First-principles data

According to r2SCAN+D4, AgSbTe₃ in #160 has a cell volume per atom of 28.3 Å3/atom.
At the DFT-r2SCAN level, SrMg₃Ag₂ in #191 shows a cell volume per atom of 24.2 Å3/atom.
According to r2SCAN+U, Pb₂CuGaO₄ in #14 has a cell volume per atom of 15.5 Å3/atom.
At the DFT-r2SCAN level, Zn₂Pt₃O₈ in #160 shows a cell volume per atom of 12.4 Å3/atom.